| crystal | space group | system | theory | remark | result | expt. |
|---|---|---|---|---|---|---|
| monoclinic Zn₃CdSe₃Te | Cm | - | DFT-PBEsol | - | lattice constant a 15.38 Å; lattice constant b 4.112 Å; lattice constant c 7.147 Å; β of the conventional cell 117.6 ° | - |
| Pt2Y | Fd-3m | neutral N interstitial, 24-atom cell, Y-rich | MACE-MPA-0 (machine-learned potential) | - | defect formation energy 1.0 eV | - |
| monoclinic In₅Au₃Ag₂ | Pm | - | PET-MAD-S 1.6 (machine-learned potential) | - | highest zone-centre vibration of the computed cell 161.5 cm⁻¹ | - |
| tetragonal Co₃Fe₂ | I4/mmm | - | DFT-PBE | - | density of states within about 0.4 eV of the Fermi level 0.782 states/eV per atom; spin polarisation near the Fermi level -59.60 %; largest spin moment on one atom 2.719 μB | - |
| wurtzite AlN | P63mc | - | DFT-PBE | - | lattice constant a 3.129 Å; lattice constant c 5.017 Å | a = 3.11, c = 4.975 Å (hcp) |
| rhombohedral BiTlSeTe | R3m | (112̄0) face, d_slab = 6.6 Å | HSE06@PBE | - | theoretical smallest direct gap 0.754 eV | - |
| cubic PbCoNb | F4̄3m | - | r²SCAN+rVV10 | - | theoretical band gap 1.1 eV | - |
| rhombohedral NiPd | R3̄m | (112̄0) face, d_slab = 8.1 Å | MACE-MPA-0 (machine-learned potential) | - | surface energy 1.7 J/m2 | - |
| CdHgZn2S4 | P3m1 | - | DFT-PBEsol | - | hole mass (harmonic mean over directions) 0.322 m_e; shear modulus (Hill average) 22.90 GPa; Young's modulus (Hill average) 61.66 GPa; elastic constant C11 93.41 GPa; elastic constant C12 51.09 GPa | - |
| Ag4BrI3 | P3m1 | Te substituting for I (site 1 of 3), 1 in 12 | DFT-PBEsol | doubtful: the moment doesn't fit the electron count, so bands are partly filled on this k-mesh | theoretical widest gap near the Fermi level 0.766 eV; theoretical gap between filled and empty levels 0.000 eV | - |
| B2 IrAl | Pm-3m | (110) surface, 10.6 Å film | PET-OMat-S (machine-learned potential) | - | surface energy 1.8 J/m2 | - |
| IrO2 | P42/mnm | (001) surface, 4.7 Å film | DFT-PBE | - | work function 4.7 eV | - |
| monoclinic InAg | C2/m | (100) face, d_slab = 7.2 Å | DFT-PBE | - | work function 4.1 eV | - |
| TiSe | P63/mmc | - | optB88-vdW | - | theoretical band gap 0.0 eV | - |
| trigonal ZrCu₂P₂ | P3̄m1 | (0001) face, d_slab = 18.3 Å | DFT-PBEsol | - | surface energy 0.8 J/m2 | - |
| LiZn | - | (111) film, about 11 Å thick, with Au for the outermost Li | LDA (VWN) | - | density of states within about 0.2 eV of the Fermi level 0.315 states/eV per atom | - |
| ZnCdGeSiO6 | R3 | Al substituting for Si, 1 in 4 | PBE+D3 | - | net spin moment of the cell 0.998 μB; largest spin moment on one atom 0.096 μB | - |
| NaLiSc2Te4 | P4/mmm | - | DFT-PBE | doubtful: the average over energy may be far from the value at the Fermi level itself, and can even change the other way | density of states within about 0.4 eV of the Fermi level 0.224 states/eV per atom | - |
| monoclinic Sn₃GeSi₈ | Cm | Vac_Si⁰ center (site 1 of 8), 36 atoms per supercell, pure elements as reference | MACE-MPA-0 (machine-learned potential) | - | defect formation energy 1.4 eV | - |
| chalcopyrite AgGaS2 | I-42d | (110) surface, 8.2 Å film | vdW-DF | - | electron affinity 4.2 eV | - |
| cubic Fe₄HfY | F4̄3m | - | DFT-PBEsol | - | density of states within about 0.4 eV of the Fermi level 0.826 states/eV per atom; spin polarisation near the Fermi level -2.95 %; largest spin moment on one atom 1.789 μB | - |
| orthorhombic Al₃PN₂ | Cmc2₁ | - | DFT-PBE | - | bulk modulus 145 GPa | - |
| yuanjiangite (SnAu) | - | (101̄0) face, d_slab = 7.6 Å | DFT-PBE | - | surface energy 0.5 J/m2 | - |
| trigonal GaIn₂P₃ | P3m1 | Cd_In center (site 2 of 2), on 1 of 8 sublattice sites | DFT (r2SCAN) | - | substitution energy 1.1 eV | - |
| orthorhombic In₂ScN₃ | Cmc2₁ | (100) face, d_slab = 16.0 Å | DFT (r2SCAN) | - | mean distance to the nearest neighbour 2.105 Å; distance between the film's outermost nuclei 14.08 Å; shortest distance between two atoms 2.061 Å | - |
| triclinic ordered Sb₂S₁.₅Te₁.₅ | P1 | Hf_Sb center (site 2 of 4), on 1 of 12 sublattice sites | DFT-PBEsol | - | substitution energy -2.5 eV | - |
| OsFe3B4 | Pm | - | DFT-PBE | - | energy of formation -0.3 eV/atom | - |
| orthorhombic AlGa₃AsP₂Sb | Aem2 | Be_Al center, on 1 of 4 sublattice sites | PET-MAD-S 1.6 (machine-learned potential) | - | substitution energy 0.7 eV | - |
| orthorhombic ordered In₀.₅Ga₀.₅N | Pmc2₁ | (010) face, d_slab = 11.7 Å | PBE0@PBE | - | ionization energy 6.2 eV | - |
| orthorhombic ordered NbW₀.₅Mo₀.₅ | Pmm2 | Pb_Nb center (site 2 of 4), 25% Pb substitution | DFT-PBE | - | density of states within about 0.4 eV of the Fermi level 0.660 states/eV per atom | - |
| As2S3 | C2/m | - | r²SCAN+rVV10 | - | theoretical band gap 1.0 eV | As2S3 (amorphous): optical gap = 2.3 eV (approximate one-photon absorption edge) |
| TaNb3O8 | Cmmm | neutral Nb vacancy (site 2 of 2), 24-atom cell, from the pure elements | DFT-PBE | doubtful: it includes the strain energy of another functional's geometry | defect formation energy 0.8 eV | - |